Calculations on a surface Ni atom (bonded to 6 Si, and to W of the adsorbate; 1.3 Å below the adsorbate-free surface's top heavy atom) beside intact adsorbed WCl5 on bare NiSi (010) substrate (Pnma axes, b < a, c) (coverage 0.89 × 10¹⁴ cm⁻²) with RPBE ΔSCF on r2SCAN+rVV10 geometries (remark: its lab check passed, but had no case like this; the thin slab distorts; the surface is metastable, as it has a lower form; at best metastable, as a reacted form is lower) yield a XPS chemical shift of Ni 2p3/2 from the substrate component of -0.40 eV.
Calculations on a surface Ni atom (bonded to 9 Ni, and to Cl of the adsorbate; level with the adsorbate-free surface's top heavy atom; one of 7 alike) beside the adsorbed product of the step MoCl5 → MoCl4* + Cl* on pristine nickel (111) substrate (coverage 1.20 × 10¹⁴ cm⁻²) with PBEsol ΔSCF on r2SCAN+rVV10 geometries (remark: its lab check passed, but had no case like this; the product may have lower forms; about the mean of a spin-split line) yield a XPS chemical shift of Ni 2p3/2 from the substrate component of -0.44 eV.